First-principles data

[DFT (r2SCAN)] Sr5Cu2In (space group I4/mcm): unscreened plasma energy of free electrons = 2.09 eV, lowest plasmon = 9.35 eV, plasmonic quality −ε1/ε2 at 633 nm = 0.60, sunlight absorbed by an opaque piece = 39 %, daylight through a 10 nm film = 43 %, width of hyperbolic range = 0.00 eV
[DFT (r2SCAN)] Ag15In4Ga (space group P4/mmm, #123): unscreened plasma energy of free electrons = 7.95 eV, least unscreened plasma energy over polarisations = 7.65 eV, plasmonic quality −ε1/ε2 at 633 nm = 2.8, sunlight absorbed by an opaque piece = 15 %, daylight through a 10 nm film = 39 %, width of hyperbolic range = 0.00 eV
[DFT (r2SCAN)] Ba4ZnIn3 (space group P4/mmm): unscreened plasma energy of free electrons = 3.92 eV, least unscreened plasma energy over polarisations = 3.31 eV, lowest plasmon = 8.63 eV, plasmonic quality −ε1/ε2 at 633 nm = 0.65, sunlight absorbed by an opaque piece = 37 %, daylight through a 10 nm film = 36 %
[DFT (r2SCAN)] Hf2Fe3Ir (space group R-3m, #166): unscreened plasma energy of free electrons = 3.65 eV, lowest plasmon = 19.06 eV, plasmonic quality −ε1/ε2 at 633 nm = 0.05, sunlight absorbed by an opaque piece = 41 %, daylight through a 10 nm film = 18 %, width of hyperbolic range = 0.00 eV
[DFT (r2SCAN)] ScRhSi (space group Pnma, #62): unscreened plasma energy of free electrons = 2.67 eV, least unscreened plasma energy over polarisations = 2.15 eV, lowest plasmon = 18.20 eV, sunlight absorbed by an opaque piece = 50 %, daylight through a 10 nm film = 24 %, width of hyperbolic range = 0.00 eV
[DFT (r2SCAN)] Ti2RuIn (space group P4/mmm, #123): unscreened plasma energy of free electrons = 3.33 eV, least unscreened plasma energy over polarisations = 3.17 eV, lowest plasmon = 13.35 eV, sunlight absorbed by an opaque piece = 44 %, daylight through a 10 nm film = 17 %, width of hyperbolic range = 0.00 eV
[DFT (r2SCAN)] VNi15Ge4 (space group P4/mmm, #123): unscreened plasma energy of free electrons = 1.84 eV, least unscreened plasma energy over polarisations = 1.34 eV, lowest plasmon = 17.90 eV, plasmonic quality −ε1/ε2 at 633 nm = 0.47, sunlight absorbed by an opaque piece = 34 %, daylight through a 10 nm film = 17 %
[r2SCAN+rVV10] Sr4SbP2 (space group I-42d, #122): unscreened plasma energy of free electrons = 1.65 eV, lowest plasmon = 12.88 eV, sunlight absorbed by an opaque piece = 72 %, daylight through a 10 nm film = 81 %, width of hyperbolic range = 0.00 eV, mean interband ε2 from 800 to 2500 nm = 6.7
[DFT (r2SCAN)] L21 Ni2HfAl: unscreened plasma energy of free electrons = 4.76 eV, lowest plasmon = 16.41 eV, sunlight absorbed by an opaque piece = 46 %, daylight through a 10 nm film = 32 %, mean interband ε2 from 800 to 2500 nm = 28
[DFT (r2SCAN)] SrCuIn2 (space group Cmcm, #63): unscreened plasma energy of free electrons = 4.53 eV, least unscreened plasma energy over polarisations = 4.13 eV, lowest plasmon = 11.02 eV, sunlight absorbed by an opaque piece = 40 %, daylight through a 10 nm film = 22 %, width of hyperbolic range = 0.00 eV
[DFT (r2SCAN)] Cu2Au3Ga2 (space group C2/m, #12): unscreened plasma energy of free electrons = 6.83 eV, least unscreened plasma energy over polarisations = 6.52 eV, lowest plasmon = 11.80 eV, plasmonic quality −ε1/ε2 at 633 nm = 1.2, sunlight absorbed by an opaque piece = 25 %, daylight through a 10 nm film = 26 %
[DFT (r2SCAN)] GdRh2 (space group Fd-3m): unscreened plasma energy of free electrons = 3.62 eV, lowest plasmon = 9.90 eV, plasmonic quality −ε1/ε2 at 633 nm = 0.58, sunlight absorbed by an opaque piece = 34 %, daylight through a 10 nm film = 19 %, mean interband ε2 from 800 to 2500 nm = 59